Calculated properties

crystal & symmetry & system & functional & remark & result & experiment \\
\hline
AgCuIn4 & Fmmm & Co_Cu center, sublattice concentration 1/4 & DFT-r2SCAN & - & DOS near E_F (about ±0.4 eV) 0.418 states/eV per atom & - \\
La5CSe4 & I4 & neutral La interstitial, 40-atom cell, from the pure elements & optPBE-vdW & doubtful: it includes the strain energy of another functional's geometry & energy of formation 3.24 eV & - \\
NiAs-type CoSb (11-20) surface & - & 9.6 Å slab & DFT (LDA) & - & DOS near E_F (about ±0.4 eV) 1.142 states/eV per atom & - \\
Ta3TeI7 & P63mc & two-dimensional structure, 2-layer & optB88-vdW & doubtful & electron affinity (EA) 5.23 eV & - \\
RuFeIrSi (110) surface & F-43m & 4.2 Å slab & DFT-r2SCAN & - & average distance from each atom to its closest neighbor 2.481 angstrom; film thickness measured between the outermost atomic centers 2.356 angstrom; minimum distance between any two atoms 2.455 angstrom & - \\
Ti5ZnGa2 & C2/m & Al_Zn center, sublattice concentration 1/4 & PET-OMAD-S (machine-learned potential) & - & ΔE_sub -0.61 eV & - \\
LaYPt2 & Amm2 & - & WC & doubtful: it includes the strain energy of another functional's geometry & formation energy per atom -1.15 eV/atom & - \\
HfTi2Zn3 (101) surface & P4/mmm & 12.0 Å slab & DFT (LDA) & doubtful: it includes the strain energy of another functional's geometry & E_surf 2.31 J m⁻² & - \\
V3Cr & P4/mmm & - & PET-OMat-S (machine-learned potential) & - & formation energy per atom -0.04 eV/atom & - \\
Au2SbF8 & C2/m & sheet, 2 layers & rev-vdW-DF2 & - & average distance from each atom to its closest neighbor 1.928 angstrom; vertical distance between the top and bottom atoms 6.780 angstrom; mean spacing of neighbouring layers 4.381 angstrom & - \\
Ca3GaN & Pm-3m & neutral Ga vacancy, 35-atom cell & DFT-HSE06 & - & DOS near E_F (about ±0.4 eV) 0.479 states/eV per atom & - \\
cubic AlAs & - & neutral Al_As center, 32-atom host supercell & DFT-r2SCAN & - & total spin moment per cell 2 μB; largest atomic spin magnetic moment 0.171 μB & - \\
MgSc3Ni2 (101) surface & P4/mmm & 9.1 Å slab & DFT-HSE06 & doubtful: it includes the strain energy of another functional's geometry & E_surf 1.57 J m⁻² & - \\
Ga3AlP3As & Pmm2 & - & DD-RSH-CAM & - & calculated largest spacing between adjacent energy levels near the Fermi level 2.094 eV; calculated ε(lowest unoccupied) − ε(highest occupied) 2.094 eV & - \\
SnTiNb2S8 & - & neutral V_S center (site 6 of 8) in a sheet, 36-atom host supercell & DFT-r2SCAN & - & vertical distance between the top and bottom atoms 3.256 angstrom; average outward displacement of the defect's nearest neighbors 0.283 angstrom; maximum displacement of a host atom from its unrelaxed position 0.403 angstrom & - \\
tetragonal zircon BiVO4 & I41/amd & Co_Bi center, sublattice concentration 1/8 & PBEsol+DMFT & - & long-time d-shell moment in the paramagnet (maximum over sites) 3.759 μB; largest equal-time local magnetic moment of any d shell 3.791 μB & - \\
B4P2AsSb (11-20) surface & R3m & 5.1 Å slab & vdW-DF2 & doubtful: it includes the strain energy of another functional's geometry & E_surf 1.08 J m⁻² & - \\
Y4Hf3 & I4/mmm & - & DFT-HSE06 & - & atomic volume 28.4 A^3/atom & - \\
BaRhTeO6 & - & (11-20) film, about 8 Å thick (on the ordered crystal's own axes), with S for the outermost O & DFT-PBEsol & - & magnetic moment per atom 0.04 μB/atom & - \\
Ta3Cu & Pm-3n & Nb substituting for Ta, 1 in 24 & DFT-HSE06 & - & DOS near E_F (about ±0.4 eV) 0.966 states/eV per atom & - \\
Ti2Ta2Zn (001) surface & Fmmm & 11.0 Å slab & SOGGA & - & DOS near E_F (about ±0.2 eV) 1.180 states/eV per atom & - \\
NiAu2Zn3 & P4/mmm & - & DFT (LDA) & - & DOS near E_F (about ±0.2 eV) 0.353 states/eV per atom & - \\
WTiMo2Se8 & Imm2 & neutral V_Se center (site 3 of 4), 24-atom host supercell & rVV10 & - & DOS near E_F (about ±0.4 eV) 0.446 states/eV per atom & - \\
Ga3Al5P8 & R3m & neutral V_Ga center (site 1 of 3), 48-atom host supercell & DFT-r2SCAN & - & calculated largest spacing between adjacent energy levels near the Fermi level 1.138 eV; calculated ε(lowest unoccupied) − ε(highest occupied) 0.000 eV & - \\
RuCo2GeSi2 & P4mm & - & PBEsol+DMFT & - & long-time d-shell moment in the paramagnet (maximum over sites) 0.297 μB; largest equal-time local magnetic moment of any d shell 1.410 μB; mass enhancement m*/m 1.389 & - \\
Sr2SiO4 (001) surface & Fddd & 9.7 Å slab & DFT-HSE06 & - & calculated lowest direct bandgap 4.971 eV & - \\
AgBiTe2 & R-3m & - & DFT-HSE06 & - & calculated largest spacing between adjacent energy levels near the Fermi level 0.362 eV; calculated ε(lowest unoccupied) − ε(highest occupied) 0.362 eV & AgBiTe2 (rocksalt (B1), Fm-3m): band gap 0.3 eV \\
Cu2Pd3O8 & Imm2 & - & DFT-PBEsol & - & atomic volume 11.3 A^3/atom & - \\
PbCd4S3Se2 & C2/m & Mn_Cd center (next to 3 S and 3 Se), sublattice concentration 1/12 & AM05 & - & total spin moment per cell 5.001 μB; largest atomic spin magnetic moment 4.282 μB & - \\
Y2ScC & C2/c & - & PET-OMAD-S (machine-learned potential) & - & formation energy per atom -0.23 eV/atom & - \\
Mg2Pd3Si & R-3m & Al_Si center, sublattice concentration 1/4 & DFT-HSE06 & - & DOS near E_F (about ±0.4 eV) 0.222 states/eV per atom & - \\
BaPbCl4 & P4/mmm & neutral Cl vacancy, 24-atom cell & mBJ & - & total spin moment per cell 1 μB; largest atomic spin magnetic moment 0.217 μB & - \\